First-principles data

crystal & symmetry & functional & average electron effective mass [mₑ] \\
\hline
Ra2La2MnW2O12 & R-3m & r2SCAN+U & 2.60 \\
LiCuCrF6 & C2/c & r2SCAN+U & 5.80 \\
RbTl4F5 & I4/m & DFT-r2SCAN & 0.77 \\
C13H17Cl2NO & P2_1 & r2SCAN+rVV10 & 12.00 \\
Rb2NpSnTe4 & P2/m & r2SCAN+rVV10 & 3.90 \\
Tl2PbI4 & C2/m & r2SCAN+rVV10 & 0.26 \\
RaSr2O3 & P-3m1 & DFT-r2SCAN & 0.55 \\
KCaDyCl6 & P-31c & r2SCAN+rVV10 & 3.40 \\
In2GeIBrCl2 & I4mm & r2SCAN+rVV10 & 0.31 \\
CaSO4 & I4_1/a & DFT-r2SCAN & 1.40 \\
Li4MnF7 & P-1 & r2SCAN+U & 11.00 \\
NaPdBr4 & P2_1/c & r2SCAN+rVV10 & 7.30 \\
K2Se5 & P2_12_12_1 & r2SCAN+rVV10 & 0.90 \\
C32H28Cl2CuN4O2 & P-1 & r2SCAN+rVV10 & 9.80 \\
CoMn2O6 & P-31m & r2SCAN+U+rVV10 & 1.60 \\
Mn2ScO4 & Imma & r2SCAN+U & 2.00 \\